r2SCAN gives an O atom (bonded to 2 In and 1 Ga; 2.79 Å from the defect) at an O vacancy holding two H (charge 0; as two H on metals; the missing O was bonded to 2 In and 1 Zn; nearest metals In at 2.1 Å, In at 2.5 Å, Zn at 2.5 Å, Zn at 2.6 Å and Zn at 3.7 Å) in InGaZnO₄ (amorphous, low density, 4.75 g/cm³) (remark: such values missed their lab check; a learned potential made the glass) a ¹⁷O quadrupolar coupling constant C_Q of 5.87 MHz and an electric field gradient asymmetry parameter of 0.76.